{"formula": "rhenium (Re)", "sg": "P63/mmc", "case": "solute Mo atoms", "xc": "r2SCAN", "remark": "this method missed its lab check on differences between solutes", "equilibrium activation energy for diffusion by the vacancy mechanism, relative to its most stable site [eV]": 4.74}
{"formula": "bare W(110)", "case": "tetraisopropoxohafnium adsorbed on a full inhibitor layer of aniline (bound by aniline → C6H6N* + ½ H2; 2.0 per nm²), less one molecule per cell,, 1.48 nm² cell, gas at 10 Pa", "xc": "transition-state theory on rev-vdW-DF2//r2SCAN+rVV10", "remark": "not checked against measurements; with estimated vibrations", "log10 of the equilibrium fractional coverage by the intact molecule at 250 °C, ignoring reactions": 0.0}
{"formula": "[Ru(NH3)(OH)(H2O)4]²⁺(aq)", "case": "octahedral, doublet", "xc": "B3LYP-D4/C-PCM with no outer waters", "harmonic wavenumber of the highest-frequency mode [cm-1]": 3804}
{"formula": "gaseous ZrHF2", "case": "name: difluorohydridozirconium", "xc": "ωB97X-D3(BJ)", "E_ZPE [eV]": 0.227}
{"formula": "N-for-O substitution with extra F near the interface of a-SiO2 capping a-InGaZnO4 (model 2)", "case": "1.5 Å into the amorphous InGaZnO4 from interface 1", "xc": "HISS", "remark": "one site in one model; includes a wider rearrangement of the stack; the same calculation in HSE06 missed its lab check", "defect level (+2/0) above EV of a-InGaZnO4 [eV]": 1.84}
{"formula": "clean monoclinic ZrO2(-111) surface", "case": "surface Zr atom (bonded to 6 O, and to Cl of the adsorbate; 1.3 Å below the adsorbate-free surface's top heavy atom; one of 4 alike) beside reacted SiHCl3 (split into Cl2HSi (on O and Zr) and Cl (on Zr)), coverage 0.75 per nm²", "xc": "r2SCAN ΔSCF on r2SCAN+rVV10 geometries", "remark": "its lab check passed, but had no case like this; other products may be lower; less sure for a transition metal in a compound", "Zr 3d5/2 core-level shift with respect to the substrate line [eV]": 0.09, "Zr 3d5/2 BE shift from the substrate line (initial-state part only) [eV]": 0.08, "Zr 3d5/2 core-level shift from the substrate line (final-state part only) [eV]": 0.01}
{"formula": "hydrogen-covered silicon (001) 2×1 surface", "case": "reaction H(g) + H* → H2(g) (abstraction by a radical) at a surface Ge atom next to Si, 2.36 nm² cell", "xc": "r2SCAN+rVV10", "remark": "this method missed its lab check on barriers; no saddle was found", "energy barrier measured from the start of the path [eV]": 0.00}
{"formula": "SrIn3", "sg": "P63/mmc", "case": "r2SCAN structure", "xc": "r2SCAN + Boltzmann transport with a constant relaxation time", "remark": "this method missed its lab check on Hall coefficients for a constant mean free path", "low-field ordinary Hall constant at 295 K for a field applied along the a direction (positive if hole-like) [×10⁻¹⁰ m³/C]": 0.453, "ordinary part of the weak-field Hall coefficient at 295 K for H//c (RH < 0 if electron-like) [×10⁻¹⁰ m³/C]": 6.17, "direction-averaged ordinary low-field Hall coefficient RH at 295 K (negative for electrons) [×10⁻¹⁰ m³/C]": 2.36}
{"formula": "adatom of H on free-standing pentagonal monolayer PdSe2", "xc": "HSE06", "remark": "a hybrid suits the metal reservoir poorly; not checked against measurements", "neutral defect formation energy referenced to H2 gas [eV]": 1.09}
{"formula": "diamond cubic elemental silicon", "sg": "Fd-3m", "case": "point defect Cu_{i}, charge +1", "xc": "PBEsol (partly with r2SCAN force constants) + T-matrix", "remark": "not checked against measurements", "frequency of resonant phonon scattering [THz]": 1.8}
{"formula": "a-HfO2 with an OH site density of 6.7 sites/nm²", "case": "reaction O-H* + Hf(NMe2)4 → O-Hf(NMe2)3* + HNMe2 (Hf(NMe2)4 = tetrakis(dimethylamido)hafnium) at a full inhibitor layer of butanethiol (bound by BuSH + OH* → C4H9S* + H2O; 3.3 per nm²), 1.19 nm² cell", "xc": "HSE06-D3(BJ)//r2SCAN+rVV10", "remark": "not checked against measurements; one patch of a glass that a learned potential made", "ΔEr for forming the adsorbed products from the non-interacting reactants [eV]": -0.64, "ΔE_rxn (separated reactants → separated products) [eV]": -1.05}
{"formula": "amorphous Al2O3 with a surface OH concentration of 7.2 × 10¹⁴ cm⁻²", "case": "etch step *Al + *OH + HF(g) + HF(g) → *Al-F + HF(g) + H2O(g) (HF turning OH into H2O, with a second HF as the proton's relay), 1.11 nm² cell", "xc": "transition-state theory on rev-vdW-DF2//r2SCAN+rVV10", "remark": "not checked against measurements; one patch of a glass that a learned potential made; other bonds change too; the products lie above the transition state; the surface is metastable, as it has a lower form", "log10 k_ads→TS (s⁻¹) at 25 °C, adsorbed state as reactant": 6.1, "log10 k_ads→TS (s⁻¹) at 250 °C, adsorbed state as reactant": 9.0, "log10 k_ads→TS (s⁻¹) at 600 °C, adsorbed state as reactant": 10.5}
{"formula": "reaction Ti(NH3)CpCl3* → Ti(HCl)(NH2)CpCl2* on N/Ti-terminated TiN(100)", "xc": "r2SCAN+rVV10//rev-vdW-DF2", "remark": "the same calculation in rev-vdW-DF2 missed its lab check; probably too high; only an estimate, as no saddle converged", "activation barrier relative to the adsorbed reactant [eV]": 3.16}
{"formula": "fluorinated m-HfO2(-111) with 18.3 F/nm²", "case": "reaction Hf(CO)2* + 4 F* → Hf vacancy + HfF4(CO)2(g) at a top Hf atom (originally bonded to already come out onto the surface, 6.3 Å from its site, and has 6 F), in a rebuilt form of the surface, 1.31 nm² cell", "xc": "ωB97M-V//r2SCAN+rVV10", "remark": "not checked against measurements; the surface has many rebuilt forms, and lower ones may exist; the surface is metastable, as it has a lower form", "energy required for desorption of the etch product [eV]": 3.12}
{"formula": "α-quartz GeO2", "sg": "P3121", "case": "N on O's site, charge +1, spin 1, about C1 symmetry, nucleus: Ge with 3 O at 1.71 to 1.72 Å and 1 N at 1.95 Å, 1.95 Å from the atom with the most spin", "xc": "r2SCAN on HSE06 geometries", "remark": "a lower, rearranged state exists", "⁷³Ge quadrupolar coupling constant [MHz]": -56.3, "net unpaired spin inside the atomic Voronoi polyhedron [electrons]": -0.011}
{"formula": "fluorine-on-oxygen substitutional defect in amorphous indium-gallium-zinc oxide (In:Ga:Zn molar ratio of 10:1:1)", "case": "at an O site originally bonded to Zn at 1.97 Å, In at 2.13 Å, Ga at 2.15 Å, In at 2.21 Å, Fermi level at the conduction band minimum, against ½F2 and ½O2", "xc": "HSE06 (relaxed in HSE06)", "remark": "a learned potential made the glass; not checked against measurements; one site in one model", "formation energy in charge state +1 [eV]": -1.62}